At the HSE06 level, CsAuMgTe2 [Cmme] (-3% biaxial strain in the (010) plane) (remark: without LO-TO splitting) shows an ω_max(Γ) of 290 cm⁻¹.

At the PBEsol level, Zr3C2N [I4/mmm] shows a mean density of states in a window of roughly ±0.2 eV centred on E_F of 0.228 states/eV per atom, a G_VRH of 182.7 GPa, an aggregate Young's modulus Y (VRH) of 440.1 GPa, a C11 of 481.5 GPa, a C12 of 153.4 GPa and a C13 of 108.2 GPa.

According to PBEsol, Ba4SeS2Te [Pmmm] has a volume of 35 Å^3/atom.

At the LDA level, Mo2CrS2Se4 [P3m1] (remark: not the ground state; doubtful) shows a volume of 19 Å^3/atom.

According to PBEsol, Zr2MoAu [Fm-3m] (+1% biaxial strain in the (001) plane) has a mean density of states in a window of roughly ±0.2 eV centred on E_F of 0.794 states/eV per atom, a ⟨v_F⟩ of 4.022 10⁵ m/s, a strain energy per atom of 2.015 meV atom⁻¹ and a mean biaxial stress (tension positive) of 1.719 GPa.

According to r²SCAN, Sc2Ag3 [I4/mmm] has a lowest zone-center optical phonon frequency (negative if imaginary) of 89.80 cm⁻¹.

At the PBEsol level, Cs3KBeBi2 [R3m] shows a K_0 of 11 GPa.

According to HSE06, CaIn2SnO6 [R3] (+0.75% biaxial strain in the (10-10) plane) has a computed E_gap of 3.3 eV.